{"formula": "AgZr₃O", "sg": "#63", "xc": "r²SCAN", "calculated energy gap [eV]": 0.00}
{"formula": "C₁₂H₂₄HgI₂O₆", "sg": "#12", "xc": "HSE06", "calculated energy gap [eV]": 4.18}
{"formula": "K₂SbSO₄F₃", "sg": "#19", "xc": "HSE06", "calculated energy gap [eV]": 6.25}
{"formula": "aluminium phosphate tridymite", "sg": "#186", "xc": "HSE06", "calculated energy gap [eV]": 7.13, "measured": "AlPO4 (phase not stated): optical gap = 8.1 eV"}
{"formula": "Bi₄Ni₄Hf₃", "sg": "#121", "xc": "HSE06", "calculated energy gap [eV]": 0.56}
{"formula": "In₄PtIrY₂", "sg": "#38", "xc": "r²SCAN", "calculated energy gap [eV]": 0.00}
{"formula": "Sn₃Ca₃Sr₄N₂", "sg": "#65", "xc": "r²SCAN", "calculated energy gap [eV]": 0.00}
{"formula": "MgAg₂K₃F₉", "sg": "#123", "xc": "r²SCAN", "calculated energy gap [eV]": 0.00}
{"formula": "Cs₂Co(SO₄)₂·6H₂O", "sg": "#14", "xc": "HSE06", "calculated energy gap [eV]": 5.13}
{"formula": "Sr3TeO4I2", "sg": "Amm2", "xc": "r²SCAN", "calculated energy gap [eV]": 3.63}
{"formula": "MgYbF₄", "sg": "#15", "xc": "r²SCAN", "calculated energy gap [eV]": 0.00}
{"formula": "Co₂LaRaO₅", "sg": "#12", "xc": "HSE06", "calculated energy gap [eV]": 2.24}